Computed values

Task: estimate the r2SCAN meta-GGA result for the (101) surface of MgAl3 (space group P4/mmm).
Answer: surface energy 0.9 J/m²

Q: What does r2SCAN meta-GGA give for the TlBaPrSc₂Se₂S₄ (0 1 0) surface (space group Cc)?
A: The surface energy is 0.5 J/m².